DFT results

At the PBEsol level, tetragonal Rh2Co3 (No. 139) (P = 6 GPa) (remark: doubtful) shows a magnetic moment of 0.98 μB per atom.